Task: estimate the r2SCAN result for RuPdF₆ (P3̄1c).
Answer: mean Bader basin volume V_Bader of Pd 14.8 Å^3, mean Bader basin volume V_Bader of Ru 10.4 Å^3 and mean Bader basin volume V_Bader of F 13.1 Å^3

Q: What does r2SCAN give for Ir₆MoTi (P6̄m2)?
A: The mean Bader basin volume V_Bader of Ti is 8.3 Å^3, the mean Bader basin volume V_Bader of Mo is 11.5 Å^3 and the mean Bader basin volume V_Bader of Ir is 15.8 Å^3.